crystal, symmetry, case, method, remark, result, experiment
Au1 Cr1 O4, "P-1, No. 2", temperature: 300, "Boltzmann equation in PET-OMat, on a structure that the potential relaxed and DFT didn't", without scattering by spins, "MLIP-BTE κl ∥ b at 300 K 6.96 W/m·K; κph ∥ c (300 K, BTE, ML potential) 5.97 W/m·K", -
Ni4 O8 Sr1, "R-3m, No. 166", temperature: 300, "Boltzmann equation in PET-OMat, on a structure that the potential relaxed and DFT didn't", without scattering by spins, "MLIP-BTE κl ∥ b at 300 K 7.30 W/m·K; κph ∥ c (300 K, BTE, ML potential) 3.82 W/m·K", -
Cr1 Cu1 O6 Te1, "P42nm, No. 102", temperature: 300, "Boltzmann equation in PET-OMat, on a structure that the potential relaxed and DFT didn't", without scattering by electrons or spins, "MLIP-BTE κl ∥ b at 300 K 15.76 W/m·K; κph ∥ c (300 K, BTE, ML potential) 17.83 W/m·K", -
K3 Ni2 O4, "Cmcm, No. 63", temperature: 300, "Boltzmann equation in PET-OMat, on a structure that the potential relaxed and DFT didn't", without scattering by spins, "MLIP-BTE κl ∥ b at 300 K 1.63 W/m·K; κph ∥ c (300 K, BTE, ML potential) 4.30 W/m·K", -
orthorhombic CrVO4, Cmcm, temperature: 300, "Boltzmann equation in PET-OMat, on a structure that the potential relaxed and DFT didn't", without scattering by spins, "MLIP-BTE κl ∥ b at 300 K 20.38 W/m·K; κph ∥ c (300 K, BTE, ML potential) 22.67 W/m·K", -
Mn1 O5 V2, "Cmcm, No. 63", temperature: 300, "Boltzmann equation in PET-OMat, on a structure that the potential relaxed and DFT didn't", without scattering by spins, "MLIP-BTE κl ∥ b at 300 K 1.63 W/m·K; κph ∥ c (300 K, BTE, ML potential) 3.24 W/m·K", -
Mn3Nb6O11, P-3m1, "temperature: 300, grain: 50", "Boltzmann equation in PET-OMat, on a structure that the potential relaxed and DFT didn't", without scattering by spins, "MLIP-BTE κl ∥ b at 300 K 11.03 W/m·K; κph ∥ c (300 K, BTE, ML potential) 9.80 W/m·K; mean LTC in 50 nm grains at 300 K from Boltzmann transport calculations using a machine-learned force field 4.51 W/m·K", -
B20 FeSi, -, temperature: 300, "Boltzmann equation in PET-OMat, on a structure that the potential relaxed and DFT didn't", without scattering by electrons or spins, "MLIP-BTE κl ∥ b at 300 K 17.34 W/m·K; κph ∥ c (300 K, BTE, ML potential) 17.34 W/m·K", thermal conductivity = 10.1 W/(m K) (293 K)
Ba1 Cu1 F7 In1, "C2/c, No. 15", temperature: 300, "Boltzmann equation in PET-OMat, on a structure that the potential relaxed and DFT didn't", without scattering by spins, "MLIP-BTE κl ∥ b at 300 K 1.25 W/m·K; κph ∥ c (300 K, BTE, ML potential) 1.25 W/m·K", -
AgCdInPo3, Cm, temperature: 300, "Boltzmann equation in PET-MAD, on a structure that the potential relaxed and DFT didn't", "without scattering by electrons; metallic, and in good metals electrons carry most of the heat; the lattice part leaves out scattering by electrons, so may be too high", "MLIP-BTE κl ∥ b at 300 K 1.63 W/m·K; κph ∥ c (300 K, BTE, ML potential) 1.73 W/m·K", -
Hg4 Mg1 Te5, "I-4m2, No. 119", temperature: 300, "Boltzmann equation in PET-MAD, on a structure that the potential relaxed and DFT didn't", without scattering by electrons, "MLIP-BTE κl ∥ b at 300 K 1.09 W/m·K; κph ∥ c (300 K, BTE, ML potential) 1.02 W/m·K", -
Hg3 Se1 Te2, "Imm2, No. 44", temperature: 300, "Boltzmann equation in PET-MAD, on a structure that the potential relaxed and DFT didn't", "without scattering by electrons; metallic, and in good metals electrons carry most of the heat; the lattice part leaves out scattering by electrons, so may be too high", "MLIP-BTE κl ∥ b at 300 K 0.84 W/m·K; κph ∥ c (300 K, BTE, ML potential) 0.83 W/m·K", -